Simulation summary

When Fe2Pt2Ni (I4mm) is calculated with vdW-DF-cx, the net moment is 1.35 μB/atom.